First-principles data

B3LYP-D4/C-PCM with no outer waters run on aqueous [Ir(NH2OH)(H2O)5]³⁺, octahedral, singlet, ligand bound by 1 amine N, protonated at O on N; ligand, in any protonation state: hydroxylamine finished: highest harmonic vibrational frequency = 3765 cm-1
ωB97M-V without VV10//ωB97X-D3(BJ) run on gaseous Sn(allyl)Cl3, name: (allyl)trichlorotin (remark: not checked against measurements) finished: α_iso (static, electronic) = 17.6 Å³
harmonic transition-state theory on optB88-vdW//rev-vdW-DF2 run on the reaction MoO2Br2* → MoOBr2* + O* on Mo(110) precovered with 14.3 Zn per nm², 1.12 nm² cell (remark: the same calculation in rev-vdW-DF2 missed its lab check on clean surfaces' barriers; DFT didn't follow the whole path; may be too fast, as any rise to the separated fragments isn't counted) finished: decadic logarithm of the forward rate coefficient in s⁻¹ at 200 °C = 0.2, decadic logarithm of the forward rate coefficient in s⁻¹ at 300 °C = 2.4, decadic logarithm of the forward rate coefficient in s⁻¹ at 400 °C = 3.9, log10 of the reaction probability per gas-surface collision at 300 °C = -2.5
RPBE on rescaled r²SCAN geometries run on hexagonal palladium silicide (space group P-62m), interstitial nitrogen atom (N_i), under 1 bar each of NH3 and H2, if no compound forms (remark: not checked against measurements) finished: base-10 logarithm of the solid solubility of nitrogen at 100 °C in atoms per matrix atom = -35.6, base-10 logarithm of the solid solubility of nitrogen at 400 °C in atoms per matrix atom = -19.1, base-10 logarithm of the solid solubility of nitrogen at 800 °C in atoms per matrix atom = -11.3
r²SCAN with half a core hole run on am-InGaZnO4, O atom (neighbours Ga at 2.03 Å (which has 6 O), In at 2.12 Å (5 O), In at 2.18 Å (6 O), In at 2.50 Å (6 O)), defect-free, quenched sample 4, 1 eV broadening, energy scale calibrated to ZnO's measured peak (remark: not checked against measurements; a learned potential made the glass) finished: maximum cross-section σ_max of the 1st of 4 O K-edge absorption peaks = 0.96 Mb, X-ray absorption cross-section σ at the 2nd of 4 O K-edge peaks = 0.97 Mb, peak absorption cross section σ_peak at the oxygen K edge (3rd peak out of 4) = 0.92 Mb, O K-edge XAS intensity at the top of peak 4 of 4 (as a cross section) = 0.36 Mb
DFT (PBEsol) run on La2Rh2In (space group P4/mbm), r2SCAN structure finished: areal ballistic conductance for transport normal to the (001) plane = 0.388 ×10¹⁵ S/m², areal ballistic conductance for transport normal to the (100) plane = 0.262 ×10¹⁵ S/m², areal ballistic conductance for transport normal to the (110) plane = 0.265 ×10¹⁵ S/m², areal ballistic conductance for transport normal to the (101) plane = 0.378 ×10¹⁵ S/m², areal ballistic conductance for transport normal to the (111) plane = 0.365 ×10¹⁵ S/m²
ωB97X-D3(BJ) run on gaseous Se(iPr)⁺, triplet, cation of: isopropylselenium finished: centre-to-ligand Se–C distance = 1.922 Å
r²SCAN + Boltzmann transport with a constant mean free path run on L12 ScIr3 (space group Pm-3m), r2SCAN structure (remark: not checked against measurements) finished: orbital magnetoresistance with the field perpendicular to the current (three-axis average, field × mean free path = 100 T nm) = 1.2 %, orbital magnetoresistance with the field perpendicular to the current (three-axis average, field × mean free path = 1000 T nm) = 33 %, longitudinal orbital MR ratio [ρ(B) − ρ(0)]/ρ(0) at Bℓ = 100 T nm, three-axis mean = 0.66 %, longitudinal orbital MR ratio [ρ(B) − ρ(0)]/ρ(0) at Bℓ = 1000 T nm, three-axis mean = 10 %
r²SCAN+rVV10 run on clean Ru(0001), reaction BuPO3H2 → C4H10O3P* + H* (by C-H scission; BuPO3H2 = butylphosphonic acid), 1.01 nm² cell (remark: crowded by its periodic images) finished: C–H separation at the saddle point for the bond that breaks = 1.41 Å, lower bound on the imaginary frequency along the reaction coordinate at the transition state = 841 cm-1
r²SCAN+rVV10 run on GaN(0001), with OH on three in four of the top Ga atoms and H2O on the rest, surface O atom (bonded to Ga, and to Si of the adsorbate; 0.1 Å above the adsorbate-free surface's top heavy atom) beside the adsorbed product of the step O-H* + SiMe3(NMe2) → O-SiMe3* + HNMe2, coverage 0.95 per nm² (remark: the slab has an unscreened polarization field; the surface is metastable, as it has a lower form; the product may have lower forms) finished: O-Ga bond distance = 1.81 Å, O–Si bond length to the adsorbate = 1.64 Å
ωB97M(2)//PBE0-D3(BJ) run on gas-phase reaction SnCl4(py) → SnCl4 + pyridine, py: pyridine (remark: not checked against measurements) finished: reaction enthalpy for bond cleavage at 298 K = 65.5 kJ mol⁻¹
rev-vdW-DF2 run on solid Ga(C9H19N2)2Cl (C9H19N2 has SMILES CCC(=NC(C)C)[N-]C(C)C), molecular crystal, space group C2/c, 2 formula units per primitive cell, hypothetical packing copied from the Al analogue finished: average Ga–Cl bond length = 2.252 Å, average Ga–N bond length = 2.043 Å, shortest intermolecular carbon–hydrogen contact distance = 2.73 Å, shortest intermolecular chlorine–hydrogen contact distance = 2.78 Å, closest intermolecular H···H contact = 2.24 Å, shortest intermolecular gallium–carbon contact distance = 4.36 Å
transition-state theory on optB88-vdW//r²SCAN+rVV10 run on clean Co(0001), reaction aniline → NHPh* + H* (by N-H scission), 0.84 nm² cell, gas at 10 Pa (remark: r2SCAN+rVV10 missed its lab check on sticking probabilities; assumes that the H is carried off) finished: lg(r_net / s⁻¹) per site, competing pathways excluded, T = 150 °C = 4.3, lg(r_net / s⁻¹) per site, competing pathways excluded, T = 250 °C = 4.4, lg(r_net / s⁻¹) per site, competing pathways excluded, T = 350 °C = 4.3, lg(r_net / s⁻¹) per site, competing pathways excluded, T = 450 °C = 4.3
rev-vdW-DF2//r²SCAN+rVV10 run on 5-coordinated surface site of GaF3 (01-12), reaction Ga* + 3 F* + 2 CH4(g) → Ga vacancy + GaF(CH3)2(g) + 2 HF(g) at a top Ga atom (originally bonded to 5 F), 2.01 nm² cell (remark: r2SCAN+rVV10 missed its lab check on which materials etch) finished: overall reaction energy, normalized per atom removed = 5.21 eV
one-shot HSE06 on r²SCAN+rVV10 orbitals and geometries run on slab model of the monoclinic HfO2 (-111) surface (P21/c, free-standing, 6 cation layers), bare, doped with 2 Sc for Hf and 1 O vacancy per 44 Å² cell, dopants in the outermost cation layer (remark: not checked against measurements; the k-mesh can miss a band edge) finished: ionisation energy at the face closer to the dopants = 6.76 eV, ionization potential on the side away from the dopants = 7.60 eV, E_vac − E_CBM at the surface near the dopants = 1.35 eV, electron affinity χ on the far side of the film = 2.19 eV, calculated E_g (counting any surface states) = 5.4 eV
DD-PBE0 on HSE06 geometries run on α-Al2O3 (space group R-3c), C on O's site, charge +1, spin 1/2, about C1 symmetry, nucleus: Al with 5 O at 1.81 to 2.06 Å, 2.41 Å from the atom with the most spin (remark: this charge is never the stable one; the isotropic part lacks core polarization) finished: ²⁷Al Fermi contact coupling A_iso = 9.10 MHz, b(²⁷Al) = (A_∥ − A_iso)/2 = 5.19 MHz
PBEsol ΔSCF on r²SCAN+rVV10 geometries run on α-cristobalite SiO2(101) with 4.9 Q³ silanols/nm², N atom (in C6H17HfN2; bonded to 2 C and Hf; one of 2 alike) of the adsorbed product of the step O-Hf(NEtMe)3* + H2 → O-HfH(NEtMe)2* + HNEtMe (earlier: Hf(NEtMe)4 binds at O-H and loses NEtMe as HNEtMe), coverage 0.61 per nm² (remark: not checked against measurements; the product may have lower forms) finished: nitrogen 1s core-level shift (CLS) from the N site with 2 C and one Hf as nearest neighbours in an isolated Hf(NEtMe)4 molecule = 0.06 eV
PBE0-D3(BJ) run on gaseous RuF4 finished: permanent dipole moment = 0.00 D, HOMO energy (E_HOMO) = -10.08 eV, calculated frontier orbital energy gap = 3.99 eV, zero-point energy = 22.6 kJ mol⁻¹, molar entropy in the standard state at 298 K = 339 J/(mol K)
scalar-relativistic Hartree-Fock run on single gas-phase pair of neutral Al and Zn atoms, lowest electronic state found, relative to the separate atoms (remark: not checked against measurements) finished: V(r = 1.1 Å) = 39.53 eV, V(r = 1.2 Å) = 26.92 eV, V(r = 1.3 Å) = 18.86 eV, V(r = 1.4 Å) = 13.46 eV, V(r = 1.5 Å) = 9.703 eV, V(r = 1.6 Å) = 7.041 eV
HSE06 hybrid DFT run on polar Pca2₁ ZrO2 with cation-site fractions of 3.12% In and 3.12% Ta, stress-free, one quasi-random Zr30InTaO64 cell finished: mean static dielectric constant at fixed strain = 24.9, low-frequency dielectric constant along [100], the long axis, at constant strain = 21.0, clamped static relative permittivity along b = 27.0, ε_cc(0) at fixed strain, c being the polar axis = 26.6
HSE06 on r²SCAN geometries run on amorphous Ga-Zn oxide (Ga:Zn = 5:1), Ga atom (bonded to 4 O; 3.57 Å from the defect) at interstitial H (charge -1; as H on metal; nearest metals Ga at 1.6 Å, Ga at 2.1 Å, Ga at 3.0 Å, Ga at 3.1 Å and Zn at 3.3 Å) (remark: such values missed their lab check; a learned potential made the glass; usually not the lowest form at this charge; includes a lasting rearrangement of the glass) finished: C_Q(⁷¹Ga) = 15.6 MHz
ωB97M-V without VV10//ωB97X-D3(BJ) run on gaseous InH(OH2), name: aquahydridoindium (remark: not checked against measurements) finished: α_iso (static, electronic) = 9.23 Å³
B2GP-PLYP-D3(BJ)//ωB97X-D3(BJ) run on gaseous SiOF, name: fluorooxosilicon (remark: not checked against measurements) finished: vertical ionization energy = 10.84 eV, electron affinity at the fixed neutral geometry = 2.53 eV, adiabatic electron affinity = 2.86 eV, vertical detachment energy of the anion = 3.27 eV
r2SCAN meta-GGA run on bixbyite indium oxide (space group Ia-3), interstitial magnesium atom (Mg_i) finished: minimum Mg–O interatomic distance in charge state +2 = 2.09 Å
RPBE run on orthorhombic zirconium disilicide (space group Cmcm), zirconium self-interstitial (Zr_i) (remark: the same calculation in r2SCAN missed its lab check on diffusion in compounds; a lower path may exist) finished: migration barrier along the a axis = 0.65 eV, E_a for diffusion ∥ a, including the formation energy, stoichiometric material at 300 °C = 6.45 eV, transition-state energy for migration along the a axis, referenced to the unreconstructed defect = 0.65 eV, migration barrier along b = 3.99 eV, b-axis diffusion activation energy, E_f + E_m, stoichiometric crystal at 300 °C = 9.79 eV, E_sp − E_unrec (∥ b), saddle point minus unreconstructed defect = 3.99 eV
harmonic transition-state theory on rev-vdW-DF2 run on reaction Ta(N(CH3)2)(NH)* → Ta(N(CH3)2)N* + H* on N-terminated ε-TaN(10-11) (remark: this method missed its lab check on barriers) finished: decadic logarithm of the forward rate coefficient in s⁻¹ at 200 °C = 7.7, decadic logarithm of the forward rate coefficient in s⁻¹ at 300 °C = 8.8, decadic logarithm of the forward rate coefficient in s⁻¹ at 400 °C = 9.6, log10(k_rev/s⁻¹) at 300 °C, per site at unit coverages = 0.5
optB88-vdW//rev-vdW-DF2 run on elementary step CH3N(C)CH2CCH2* + O* → CH3N(C)CH2CCH* + OH* on Ni(111) (remark: not checked against measurements) finished: energy change of the surface reaction, each species adsorbed on its own = -0.50 eV
r²SCAN ΔSCF on r²SCAN+rVV10 geometries run on bare Ir(111), surface Ir atom (bonded to 9 Ir, and to C of the adsorbate; 0.1 Å above the adsorbate-free surface's top heavy atom) beside intact adsorbed CoCp(CO)2, coverage 0.98 per nm² (remark: its lab check passed, but had no case like this; partly dissociated, with a bond stretched by over 18%; at best metastable, as a reacted form is lower) finished: Ir 4f7/2 binding energy (referenced to the Fermi level, calibrated to one measured line) = 60.38 eV, E_B(Ir 4f7/2) − E_B(substrate Ir 4f7/2) = -0.43 eV, ΔBE_initial(Ir 4f7/2) vs. substrate peak = -0.51 eV, screening component of the substrate-referenced iridium 4f7/2 binding-energy shift = 0.08 eV
LAK on r²SCAN geometries run on amorphous oxide of In and Zn in the atomic ratio 1:1, Zn atom (bonded to 4 O at 1.93 to 2.01 Å) (the lower in coupling of 2 such), defect-free, quenched sample 2 (remark: such values missed their lab check; a learned potential made the glass) finished: ⁶⁷Zn quadrupolar coupling constant C_Q = 12.9 MHz
r²SCAN+rVV10 run on AlN(0001) with 75% NH2 and 25% NH3 on the top-layer Al sites, surface N atom (bonded to H, N and Al; accepting 2 H bonds from N, donating an H bond to N; level with the adsorbate-free surface's top heavy atom) beside reacted XeF2 (split into Xe (with no bond to the surface), F (with no bond to the surface) and F (on Al)), coverage 1.00 per nm² (remark: the slab has an unscreened polarization field; other products may be lower) finished: N-H bond distance = 1.01 Å, N-N bond distance = 1.44 Å, N-Al bond distance = 1.85 Å, length of the shortest hydrogen bond accepted from N (H to acceptor) = 1.79 Å, d(H···N) of the donated H-bond = 2.13 Å
PBEsol ΔSCF on r²SCAN+rVV10 geometries run on clean Si(100)-p(2×2) with buckled dimers, Co atom (bonded to 3 C and N, and to Si of the surface) of intact adsorbed Co(CO)3(NO), coverage 0.85 per nm² (remark: not checked against measurements; less sure for a transition metal in a compound) finished: Co 2p3/2 core-level shift relative to Co bonded to N and 3 C in gas-phase Co(CO)3(NO) = -2.63 eV
RPBE on rescaled PBEsol geometries run on cubic copper (space group Fm-3m), W impurity on the (111) surface, unreconstructed, with the A step (close-packed, with a square microfacet), on the vicinal (557) surface with terraces 12.4 Å wide, one W per 7.6 Å of step, with W in place of a step-edge Cu atom finished: magnetic moment on the W atom = 1.7 μB